DFT results

C-type Y2O3, V_O, charge -1, spin 1/2, about C1 symmetry, nucleus: Y with 5 O at 2.28 to 2.30 Å, 4.0 Å from the atom with the most spin | HSE06 | spin-up minus spin-down electron count in the atom's Voronoi cell: 0.117 electrons | site-projected net spin of s character (PAW sphere): 0.011 electrons | integrated p spin density inside the atomic PAW sphere: 0.016 electrons | N_d↑ − N_d↓ in the atom's PAW sphere: 0.045 electrons
step H2* + Cl* → HCl* + H* on the (111) facet of Rh | r2SCAN+rVV10//rev-vdW-DF2 (remark: the same calculation in rev-vdW-DF2 missed its lab check; only an estimate, as no saddle converged; the slab's lower magnetic state isn't used) | transition-state energy relative to the separately adsorbed reactants: 1.68 eV
oxidation by aqueous H2O2 of the Si–Si bond in silicon modeled as a Si(SiH3)2(OH)–SiH3 cluster, microsolvated by 2 additional waters, etchant at 1 mol L⁻¹, alternative to the lowest-energy path found, oxidation in a single step | LC-ωPBE-D3(BJ)/SMD//B3LYP-D4 (remark: this method missed its lab check) | Gibbs energy of activation at 25 °C taken as the largest increase from the reactants or any preceding minimum: 129.6 kJ mol⁻¹
gas-phase EI fragmentation pathway TeHCl + e⁻ → TeH + Cl⁺ + 2e⁻ | CCSD(T)//ωB97X-D3(BJ) (remark: not checked against measurements) | reaction threshold energy from thermochemistry at 0 K: 15.34 eV
SiH3SiH2SiH2 adsorbate on a NiSi(111) slab with Ni/Si termination and 1.9 preadsorbed C5H5 per nm², 1.54 nm² surface supercell | rev-vdW-DF2 | shortest adsorbate-surface Si-Si bond length: 2.36 Å | Si–H bond length in the adsorbate: 1.50 Å | length of the longest Si-Si bond within the adsorbed species: 2.36 Å
unsupported 5-cation-layer slab model of the rutile (P42/mnm) TiO2 (001) surface, no adsorbates | r2SCAN on r2SCAN+rVV10 geometries (remark: not checked against measurements) | γ_surf (mean of both faces): 1.84 J/m2 | absolute vacuum-level difference between the two surfaces: 0.00 eV
melt-quenched amorphous InGaZnO4 (quench rate 270 K/ps), In atom (neighbours O at 2.06, 2.07, 2.13, 2.16 and 2.24 Å; nearest metal Zn at 2.87 Å; 7.41 Å from the defect) at an O vacancy holding one H (charge 0; as H on metal; the missing O was bonded to 2 In and 2 Zn; nearest metals Zn at 1.7 Å, Zn at 1.7 Å, In at 2.7 Å, Ga at 3.0 Å and In at 3.2 Å) | HSE06 on r2SCAN geometries (remark: not checked against measurements; a learned potential made the glass; the structure isn't a minimum in HSE06; it may ionize in a larger cell; this method's Ga and In couplings were 30 to 70% too small in two measured radicals; the isotropic part lacks core polarization; this form is never the stable one in HSE06) | isotropic hyperfine parameter a for In-115: 89.0 MHz | principal value of A(¹¹⁵In) with the smallest magnitude: 86.0 MHz | ¹¹⁵In A-tensor principal value (middle by absolute value): 86.0 MHz | largest-magnitude principal value of the ¹¹⁵In hyperfine tensor: 97.0 MHz
CH3NH on the Si-terminated (021) facet of TiSi2 in the C49 structure (axis convention a < c < b) | optB88-vdW//rev-vdW-DF2 (remark: the same calculation in rev-vdW-DF2 missed its lab check) | formation energy w.r.t. CH4(g) + NH3(g) + H2(g): -0.52 eV
H-terminated Si(111) (one H per surface Si atom), etch step (*Si)3Si(NH2) + HCl(g) → (*Si)2SiCl(NH2) + *SiH (HCl breaking the Si-Si back bond), 1.15 nm² supercell | HSE06-D3(BJ)//r2SCAN+rVV10 with a CCSD(T) cluster correction (remark: not checked against measurements) | adsorption energy E_ads before reaction (negative = exothermic): -0.24 eV | reaction energy from separated reactants to product: 0.09 eV
4.5 HCl/nm² adsorbed on hydroxylated monoclinic ZrO2(-111) with an initial bridging-OH coverage of 4.5 nm⁻², surface unit cell of 1.33 nm² | HSE06//r2SCAN+rVV10 (remark: a rebuilt layer, which a real surface needn't reach) | vacuum level offset between the modified and unmodified surfaces (modified minus unmodified), referenced to the bulk-like region of the slab: 1.68 eV
Σ3 (110) twist grain boundary in fcc Al | GGA-PBEsol (remark: the same calculation in r2SCAN missed its lab check) | interfacial energy of the grain boundary: 0.524 J/m2
gas-phase negative-ion formation process PdO + e⁻ → O⁻ + Pd | CCSD(T)//ωB97X-D3(BJ) (remark: not checked against measurements) | reaction threshold energy from thermochemistry at 0 K: 0.92 eV
amorphous ternary oxide containing indium and zinc in a mole ratio of 1 to 3, Zn atom (bonded to 4 O; 3.87 Å from the defect) at interstitial H (charge -1; as a hydroxyl; nearest metals Zn at 2.6 Å, In at 2.7 Å, In at 2.8 Å, Zn at 2.9 Å and Zn at 2.9 Å) | r²SCAN (remark: such values missed their lab check; a learned potential made the glass; it may ionize in a larger cell; metals trap two of the electrons, and in HSE06 such forms are almost never as stable as charge +1) | ⁶⁷Zn quadrupolar coupling constant C_Q: -25.4 MHz | asymmetry η_Q of the quadrupole coupling tensor: 0.54
free-standing (112) slab of tetragonal (P42/nmc) Hf0.5Zr0.5O2 with 8 cation layers, indexing cell: 3.6 × 3.6 × 5.2 Å, cation order: alternating Hf/Zr planes, biaxial strain: -3%, adsorbates: none | r2SCAN+rVV10 (remark: not checked against measurements; the film left that phase as it relaxed, and what it became depends on the search) | surface excess energy per unit area, averaged over both sides and referenced to the equally strained crystal: 1.802 J/m2 | energy relative to the unstrained bulk monoclinic (P21/c) phase: 644.1 meV per cation | absolute vacuum-level difference between the two surfaces: 0.00 eV
ferroelectric LiNbO3, Zn_i | r²SCAN | minimum Zn–O interatomic distance in charge state +1: 1.99 Å
reaction Al(C2H5)2* + TiF4* → Al(C2H5)2F* + TiF3* on the Al-terminated Al3Ti(110) surface | harmonic transition-state theory on optB88-vdW//rev-vdW-DF2 (remark: the same calculation in rev-vdW-DF2 missed its lab check on barriers; further bonds break past the saddle) | log10 of the forward rate constant in s⁻¹ at 200 °C, per site at unit coverages: 5.9 | log10 of the forward rate constant in s⁻¹ at 300 °C, per site at unit coverages: 7.1 | log10 of the forward rate constant in s⁻¹ at 400 °C, per site at unit coverages: 7.9 | base-10 logarithm of the per-site reverse rate constant in s⁻¹ at 300 °C and unit coverages: 11.6
amorphous In-Ga-Zn oxide (In:Ga:Zn = 10:1:1), O atom (bonded to 3 In at 2.08 to 2.20 Å), defect-free, quenched sample 1 | r²SCAN (remark: such values missed their lab check; a learned potential made the glass; the sign means little, as η is near 1) | C_Q(¹⁷O): 6.03 MHz | asymmetry η_Q of the quadrupole coupling tensor: 0.98
4H-SiC (space group P63mc), Na_Si, 4H, Si(k) site, neutral charge state, 3 unpaired electrons, defect concentration 1×10²⁰ cm⁻³ | PBEsol (partly with r2SCAN force constants) + T-matrix and Boltzmann transport (remark: the same calculation in r2SCAN missed its lab check; leaves out scattering by the defect's spin or reorientation; the change in the bonds probably reaches beyond the atoms calculated; from a small supercell, whose images affect the defect strongly) | mean phonon-defect scattering rate τ⁻¹ at a frequency of 2 THz: 0.85 ns⁻¹ | mean phonon-defect scattering rate τ⁻¹ at a frequency of 3 THz: 5.6 ns⁻¹ | mean phonon-defect scattering rate τ⁻¹ at a frequency of 4 THz: 41 ns⁻¹ | mean phonon-defect scattering rate τ⁻¹ at a frequency of 6 THz: 140 ns⁻¹ | mean phonon-defect scattering rate τ⁻¹ at a frequency of 8 THz: 130 ns⁻¹ | mean phonon-defect scattering rate τ⁻¹ at a frequency of 12 THz: 130 ns⁻¹
amorphous Si3N4 with 4.3 NH2 and 4.3 NH per nm², etch step (*N)3SiF + H2O(g) → (*N)2SiF(OH) + *NH (H2O breaking the Si-N back bond), at a site where one Si atom starts bonded to F at 1.59, N at 1.73, N at 1.76, N at 1.78 Å, 1.16 nm² cell | rev-vdW-DF2//r2SCAN+rVV10 (remark: not checked against measurements; one patch of a glass that a learned potential made; one site of one small amorphous model; the surface is metastable, as it has a lower form) | E_ads before reaction (negative = bound): -0.58 eV
α-cristobalite SiO2(101) with 4.9 single silanols per nm², O atom (in H3O3Si; bonded to H and O; accepting an H bond from O, donating an H bond to O) of the adsorbed product of the step O-SiH3* + O3 → O-SiH2(OOOH)* (earlier: SiH3(NiPr2) binds at O-H and loses NiPr2 as HNiPr2), coverage 0.61 per nm² | PBEsol ΔSCF on r2SCAN+rVV10 geometries (remark: not checked against measurements; the product may have lower forms; less sure, as electrons probably drifted into a level that the hole pulls down) | O 1s core-level shift with respect to O bound to another O in gaseous O3: -2.15 eV
amorphous indium gallium zinc oxide with an atomic ratio of In:Ga:Zn = 1:1:4, In atom (neighbours O at 2.09, 2.11, 2.24, 2.34 and 2.49 Å; nearest metal Zn at 2.94 Å; 1.93 Å from the defect) with the most spin in its sphere at an O vacancy (charge +1; the missing O was bonded to 1 In, 1 Ga and 1 Zn; nearest metals In at 1.9 Å, Zn at 2.2 Å, Ga at 2.8 Å, Zn at 3.1 Å and Zn at 3.3 Å) | r²SCAN (remark: not checked against measurements; a learned potential made the glass; it may ionize in a larger cell; this method's Ga and In couplings were 30 to 70% too small in two measured radicals; the isotropic part lacks core polarization; this form is never the stable one in HSE06) | isotropic hyperfine parameter a for In-115: 3920 MHz | principal value of A(¹¹⁵In) with the smallest magnitude: 3863 MHz | ¹¹⁵In A-tensor principal value (middle by absolute value): 3865 MHz | largest-magnitude principal value of the ¹¹⁵In hyperfine tensor: 4031 MHz
gaseous Al(C9H19N2)2Cl (C9H19N2 has SMILES CCC(=NC(C)C)[N-]C(C)C), from the crystal with space group C2/c, 2 formula units per primitive cell | rev-vdW-DF2 | dipole moment μ: 5.00 D | mean Al–Cl bond distance: 2.194 Å | mean Al–N bond distance: 1.975 Å
H-terminated Si0.5Ge0.5(100)-(2×1) surface with one H per dimer atom, etch step (*Ge)(*GeH)(*Si)SiH + HF(g) → (*Ge)(*GeH)(*Si)SiF + H2(g) (HF replacing H), one Si at the site coordinated before the step to H at 1.49 Å, Si at 2.36 Å and Ge at 2.40 and 2.45 Å, 1.22 nm² simulation cell | HSE06-D3(BJ)//r2SCAN+rVV10 (remark: r2SCAN+rVV10 missed its lab check on barriers; one random arrangement of the alloy) | activation energy from the adsorbed state: 1.43 eV | E_TS − E_separated reactants: 1.24 eV | reverse barrier from the adsorbed products: 2.17 eV | effective barrier including desorption, defined as the largest rise from any state to a later state: 1.43 eV
the aqueous cleavage of the Si-O bond of Si(OH)3-OSiH3 (a cluster model of SiO2) by HCl, 3 further explicit waters, etchant at 1 mol/L, its parts already together, associative path | r2SCAN-D4/SMD//B3LYP-D4 (remark: this method missed its lab check; the change with temperature is unreliable) | common logarithm of the transition-state theory (TST) rate per bond per second with 1 molar pre-associated etchant at 80 °C: -2.5
Cl at the (10-13)[1-210] symmetric tilt grain boundary in hcp Ru, substituting for Ru 1.6 Å from the boundary plane, one solute atom per 0.67 nm² | r²SCAN (remark: this method missed its lab check) | impurity segregation energy with respect to the substitutional position in bulk Ru (negative = attractive): -0.52 eV
a free-standing (110) film of 6 cation layers cut from tetragonal (P42/nmc) HfO2, indexed on a 3.6 × 3.6 × 5.2 Å cell, with 1 HCl taken up on each face per 26 Å² cell | LDA on r2SCAN+rVV10 geometries (remark: not checked against measurements) | bulk energy of the parent phase with respect to monoclinic P21/c bulk: 114.6 meV per cation
the reaction BC* → B* + C* on Si-terminated MnP-type RhSi(011) (axes b < a < c) | r2SCAN+rVV10//rev-vdW-DF2 (remark: the same calculation in rev-vdW-DF2 missed its lab check; only an estimate, as no saddle converged) | barrier height from the adsorbed reactant to the transition state: 2.16 eV
single Ru adatom on graphene under 3% of biaxial tension | transition-state theory on PBEsol with r2SCAN+rVV10's prefactor (remark: the same calculation in r2SCAN+rVV10 missed its lab check on barriers) | per-path rate constant for hopping in the lowest-barrier direction at 25 °C: 0.0016 s⁻¹ | per-path rate constant for hopping in the lowest-barrier direction at 100 °C: 2.3 s⁻¹ | per-path rate constant for hopping in the lowest-barrier direction at 250 °C: 9400 s⁻¹ | per-path rate constant for hopping in the lowest-barrier direction at 400 °C: 940000 s⁻¹
AlH(2,4-pentanedionate) on CoAl(110) with Al/Co termination, acac: acetylacetonate | RPBE//rev-vdW-DF2 (remark: the same calculation in rev-vdW-DF2 missed its lab check) | ΔE_form (ref. Al(s), CH4(g), H2O(g), H2(g)): 3.16 eV
F adatom defect in free-standing monolayer MoTe2 (2H phase) | r2SCAN+rVV10 | equilibrium charge state at midgap: -1 e
CaPt5 (space group P6/mmm), averaged over orientations, single crystal with fully diffuse surfaces | PBEsol + a Boltzmann size-effect model (remark: not checked against measurements; its bulk resistivity comes from a calculation that missed its lab check) | 295 K resistivity of a square nanowire, 5 nm × 5 nm cross-section: 42.0 μΩ cm | 295 K resistivity of a square nanowire, 10 nm × 10 nm cross-section: 29.3 μΩ cm | 295 K resistivity of a square nanowire, 20 nm × 20 nm cross-section: 22.9 μΩ cm | 295 K resistivity of a square nanowire, 50 nm × 50 nm cross-section: 19.3 μΩ cm
cubic GaAs, W_Ga, defect conc. 1E20/cm3, q = +1, 2 unpaired e⁻, excl. free-carrier scattering | PBEsol (partly with r2SCAN force constants) + T-matrix and Boltzmann transport (remark: the same calculation in r2SCAN missed its lab check on dopants that give free carriers; the defect's scattering is probably a little low; leaves out scattering by the defect's spin or reorientation) | average defect scattering rate of 0.5 THz phonons from the force-constant difference alone: 0.027 ns⁻¹ | average defect scattering rate of 1 THz phonons from the force-constant difference alone: 0.68 ns⁻¹ | average defect scattering rate of 1.5 THz phonons from the force-constant difference alone: 7.6 ns⁻¹ | average defect scattering rate of 2 THz phonons from the force-constant difference alone: 32 ns⁻¹ | average defect scattering rate of 3 THz phonons from the force-constant difference alone: 32 ns⁻¹ | average defect scattering rate of 4 THz phonons from the force-constant difference alone: 9.7 ns⁻¹